Calculated properties

rhombohedral C3Mo2Ti2 (No. 166) by DFT-HSE06 → theoretical band gap 0.00 eV